* hydroxylated m-HfO<sub>2</sub>(-111) slab with 2.3 singly coordinated and 2.3 bridge-bonded OH groups per nm² of surface, surface Hf atom (bonded to 6 O, and to Br of the adsorbate; 1.8 Å below the adsorbate-free surface's top heavy atom) beside the adsorbed product of the step O-H* + O-HfBr3* → (O)2HfBr2* + HBr (earlier: HfBr4 binds at O-H and loses Br as HBr), at a coverage of 0.76/nm²: r²SCAN+rVV10 (remark: the product may have lower forms) shortest Hf–O bond length 2.03 angstrom, maximum bond distance r<sub>max</sub>(Hf–O) 2.27 angstrom, length of the Hf-Br bond to the adsorbed species 2.93 angstrom